At the BEEF-vdW on rescaled rev-vdW-DF2 geometries level, a substitutional Ag atom in the top layer of Ru(101̄1) (remark: the same calculation in rev-vdW-DF2 missed its lab check on pure metals) shows a ΔE_sub (Ag from Ag(s), Ru to Ru(s)) of 0.00 eV and a segregation energy E_seg with respect to the same type of site at a depth of 4.4 Å (negative if this site is favoured) of -1.86 eV.